Calculated properties

1. AlN, interstitial O (O_i), q = -2: GGA-PBEsol distance from O to Al (the 4th to 6th nearest Al) 2.43 Å, stretching force constant between O and Al (the 4th to 6th nearest Al) -2.9 eV/Å²